First-principles data

r2SCAN on HSE06 geometries predicts that H_i–La_Al in sapphire (Al2O3) (charge 0, spin 1/2, about C1 symmetry) (remark: this charge is never the stable one) has an integrated spin density summed over all Al sites of 0.02 electrons, an integrated spin density summed over all H sites of 0.65 electrons, an integrated spin density summed over all La sites of 0.00 electrons and an integrated spin density summed over all O sites of 0.33 electrons. DD-PBE0 on HSE06 geometries gives Sc_Al–Ca_Al in wurtzite AlN (charge +1, spin 1, about Cs symmetry) an integrated spin density summed over all Al sites of -0.01 electrons, an integrated spin density summed over all Ca sites of 0.10 electrons, an integrated spin density summed over all N sites of 1.91 electrons and an integrated spin density summed over all Sc sites of 0.00 electrons.